Calculated properties

Compound	Case	Theory	Remark	Result
N dangling bond bonded to two Si and one Ga, close to the interface of Si3N4 on polar GaN faces	1.3 Å from the Ga-face GaN (0001) interface (interface 1) into the amorphous Si3N4	TASK	one site in one model; the carrier is trapped on other atoms nearby; involves a charge at which the stack's own anions bond to each other; the same calculation in HSE06 missed its lab check	Hubbard U of the defect level, U_eff, with q = 0 as the middle charge state 0.10 eV
nitrogen on the oxygen site near the interface of SiO2 on polar-face Al0.25Ga0.75N	2.5 Å into amorphous SiO2 from interface 2 (N face, (000-1), of Al0.25Ga0.75N), site bonded to 2 Si	DFT (r2SCAN)	one site in one model; the same calculation in HSE06 missed its lab check	Hubbard U of the defect level, U_eff, with q = 0 as the middle charge state 1.22 eV
Zn_Al point defect close to the interface of amorphous Al2O3 on amorphous InGaZnO4	layer: amorphous Al2O3, distance from interface 1: 0.9 Å, bonded atoms: 4 O	DFT (r2SCAN)	one site in one model; includes a wider rearrangement of the stack; involves a charge at which the stack's own anions bond to each other; not converged with the cell's size; the same calculation in HSE06 missed its lab check	Hubbard U of the defect level, U_eff, with q = 0 as the middle charge state 0.12 eV
V_O near the a-Al2O3/1L-WSe2 interface	layer: amorphous Al2O3, distance from interface 2: 4.9 Å, bonded atoms: 3 Al	TASK	one site in one model; not converged with the cell's size; a lower structure may be missing; the same calculation in HSE06 missed its lab check	Hubbard U of the defect level, U_eff, with q = +1 as the middle charge state -0.90 eV
In on P's site near the interface of Al2O3 on In-terminated InP(001)	7.8 Å into the InP from interface 2, the lower cation-terminated (001) face of InP against Al2O3, at a site bonded to 4 In	TASK	one site in one model; includes a wider rearrangement of the stack; its depth differs with its charge; the same calculation in HSE06 missed its lab check	Hubbard U of the defect level, U_eff, with q = +3 as the middle charge state -0.21 eV
carbon at an interstitial site near the interface of nitrided SiO2 with the polar basal faces of 4H-SiC	0.4 Å into the 4H-SiC from interface 1, the Si face, (0001), of 4H-SiC against nitrided SiO2, bonded to 4 Si at charge +2, bonded to 4 Si at charge -2	HISS	one site in one model; the defect moves or rebonds away from this site; a charge may be bound only by the small cell; its depth differs with its charge; the same calculation in HSE06 missed its lab check	Hubbard U of the defect level, U_eff, with q = +1 as the middle charge state 0.73 eV
missing As atom near the Al2O3/In0.5Ga0.5As(001) interface, As-terminated on the In0.5Ga0.5As side	3.8 Å deep in In0.5Ga0.5As, measured from interface 1 (upper As-terminated (001) face of In0.5Ga0.5As against Al2O3), 2 Ga + 2 In neighbours	TASK	one site in one model; the defect moves or rebonds away from this site; includes a wider rearrangement of the stack; not converged with the cell's size; the same calculation in HSE06 missed its lab check	Hubbard U of the defect level, U_eff, with q = -2 as the middle charge state -0.35 eV
extra O atom at an interstitial site near the amorphous Al2O3/amorphous SiO2 interface	depth of 2.0 Å in amorphous Al2O3 from interface 1, 3 Al neighbor(s) in charge state +2, 4 Al neighbor(s) in charge state -2	hybrid DFT (HSE06)	one site in one model; includes a wider rearrangement of the stack; the defect moves or rebonds away from this site; not converged with the cell's size; an unsure charge correction; this method missed its lab check	Hubbard U of the defect level, U_eff, with q = -1 as the middle charge state -0.96 eV
an O vacancy near the interface of amorphous Al2O3 on bixbyite In2O3(001)	2.5 Å into the bixbyite In2O3 from interface 2, at a site bonded to 4 In	DFT (r2SCAN)	one site in one model; the same calculation in HSE06 missed its lab check	Hubbard U of the defect level, U_eff, with q = +1 as the middle charge state 0.14 eV
missing O atom near the interface of noncrystalline SiO2 with the β-Ga2O3(-201) surface	1.0 Å into β-Ga2O3 from interface 1, site bonded to 3 Ga	HISS	one site in one model; the same calculation in HSE06 missed its lab check	Hubbard U of the defect level, U_eff, with q = +1 as the middle charge state -0.32 eV
interstitial O near the orthorhombic HfO2(100)/amorphous SiO2 interface	depth of 4.8 Å in amorphous SiO2 from interface 1, 2 Si neighbor(s) in charge state 0, 2 Si neighbor(s) in charge state -2	TASK	one site in one model; the defect moves or rebonds away from this site; its depth differs with its charge; the same calculation in HSE06 missed its lab check	Hubbard U of the defect level, U_eff, with q = -1 as the middle charge state -0.44 eV
a Si vacancy near the interface of Al2O3 on Si(001)	3.0 Å into the Si from interface 2, the lower (001) face of Si against Al2O3, at a site bonded to 4 Si	DFT (r2SCAN)	one site in one model; includes a wider rearrangement of the stack; a broken-symmetry spin state; the same calculation in HSE06 missed its lab check	Hubbard U of the defect level, U_eff, with q = -1 as the middle charge state 0.23 eV
O interstitial in amorphous In-Ga-Zn-O (In:Ga:Zn = 2:1:1)	where at net charge 0 the defect is a peroxide dumbbell, its two O ends bound to In at 2.25/2.27/2.28 Å and 2.15/2.59 Å respectively	DD-PBE0	a learned potential made the glass; not checked against measurements, and a related check on crystals missed; a single hole may be bound too weakly; one site in one model; a lower form of another sort isn't counted	effective electron correlation energy (U) -0.51 eV
a Ge vacancy near the interface of GeO2 on Ge(001)	0.9 Å into the Ge from interface 1, at a site bonded to 2 Ge + 2 O	DFT (r2SCAN)	one site in one model; the defect moves or rebonds away from this site; includes a wider rearrangement of the stack; the carrier is trapped on other atoms nearby; not converged with the cell's size; the same calculation in HSE06 missed its lab check	Hubbard U of the defect level, U_eff, with q = -1 as the middle charge state -0.59 eV
O at an interstitial site in low-density amorphous InGaZnO4, ρ = 5.53 g cm⁻³	site whose relaxed q = 0 state is a peroxy group, bonds in Å: first O to Ga 1.87 and Zn 1.95, second O to Zn 1.96 and 2.19	HSE06 (relaxed in HSE06)	a learned potential made the glass; not checked against measurements, and a related check on crystals missed; one site in one model; includes a lasting rearrangement of the glass; the glass itself moved as HSE06 relaxed it	effective electron correlation energy (U) 0.14 eV
interstitial H near the interface of Al2SiO5 on GaN(0001)	2.8 Å into the amorphous Al2SiO5 from interface 2, the N face, (000-1), of GaN against Al2SiO5, bonded to 1 O at charge +1, bonded to 1 Al at charge -1	HISS	one site in one model; its depth differs with its charge; the same calculation in HSE06 missed its lab check	Hubbard U of the defect level, U_eff, with q = 0 as the middle charge state -4.11 eV
near-interface V_Al, Si3N4 on the polar faces of Al0.25Ga0.75N	site 5.8 Å inside Al0.25Ga0.75N from interface 1, where the metal face (0001) of Al0.25Ga0.75N meets Si3N4, with 4 N nearest neighbours	HISS	one site in one model; the defect moves or rebonds away from this site; a broken-symmetry spin state; the same calculation in HSE06 missed its lab check	Hubbard U of the defect level, U_eff, with q = +2 as the middle charge state -1.21 eV; Hubbard U of the defect level, U_eff, with q = +1 as the middle charge state 0.99 eV
extra O atom at an interstitial site near the amorphous HfO2/amorphous Al2O3 interface	at a depth of 5.5 Å in amorphous Al2O3 from interface 1, bonded to 1 Al + 1 O for q = +1 and to 3 Al for q = -2	DFT (r2SCAN)	one site in one model; not converged with the cell's size; the same calculation in HSE06 missed its lab check	Hubbard U of the defect level, U_eff, with q = -1 as the middle charge state 0.24 eV
silicon vacancy close to the Si(001)/HfO2 interface	3.0 Å into the Si from interface 2, the lower (001) face of Si against HfO2, at a site bonded to 4 Si	hybrid DFT (HSE06)	one site in one model; a nearby site is lower; a lower state of another sort isn't counted; not converged with the cell's size; a broken-symmetry spin state; this method missed its lab check	Hubbard U of the defect level, U_eff, with q = +1 as the middle charge state 0.27 eV; Hubbard U of the defect level, U_eff, with q = 0 as the middle charge state 0.47 eV
nitrogen-on-oxygen substitutional defect in amorphous indium-gallium-zinc oxide (In:Ga:Zn molar ratio of 3:1:1)	averaged over sites	DD-PBE0	a learned potential made the glass; not checked against measurements, and a related check on crystals missed; a single hole may be bound too weakly	effective electron correlation energy (U) -0.07 eV
near-interface V_O, monoclinic ZrO2(001) on amorphous SiO2	d = 5.9 Å from interface 2 into the monoclinic ZrO2 layer, site with 3 Zr nearest neighbours	TASK	one site in one model; the same calculation in HSE06 missed its lab check	Hubbard U of the defect level, U_eff, with q = +1 as the middle charge state 0.42 eV; Hubbard U of the defect level, U_eff, with q = 0 as the middle charge state 0.85 eV; Hubbard U of the defect level, U_eff, with q = -1 as the middle charge state 0.17 eV
Ga_Al point defect close to the interface of amorphous Al2O3 on amorphous InGa3Zn2O8	layer: amorphous Al2O3, distance from interface 2: 0.3 Å, bonded atoms: 4 O	HISS	one site in one model; involves a charge at which the stack's own anions bond to each other; the same calculation in HSE06 missed its lab check	Hubbard U of the defect level, U_eff, with q = +1 as the middle charge state -0.71 eV
O-vacancy defect near the interface between HfO2 and GaN(0001)	2.1 Å into amorphous HfO2 from interface 2 (N face, (000-1), of GaN), site bonded to 3 Hf	TASK	one site in one model; a lower structure may be missing; the same calculation in HSE06 missed its lab check	Hubbard U of the defect level, U_eff, with q = +1 as the middle charge state 0.53 eV
O interstitial near the amorphous Al2O3/monolayer MoS2 interface	2.1 Å into amorphous Al2O3 from interface 1, bonded to 1 Al + 1 O at charge +2 and to 2 Al + 1 H at charge -2	TASK	one site in one model; the defect moves or rebonds away from this site; its depth differs with its charge; the same calculation in HSE06 missed its lab check	Hubbard U of the defect level, U_eff, with q = 0 as the middle charge state 2.16 eV